- triply charged cation [Ru(NH2OH)2(H2O)4]³⁺ in water, octahedral, doublet, ligand bound by 1 O on N and 1 amine N, protonated at O on N and amine N; ligand, in any protonation state: hydroxylamine: ωB97M-V/SMD//B3LYP-D4 with no outer waters Wiberg bond order from Ru to the ligand's O on N 0.68, Wiberg bond order from Ru to the ligand's amine N 0.48, lowest Wiberg bond order from Ru to water 0.31, highest Wiberg bond order from Ru to water 0.34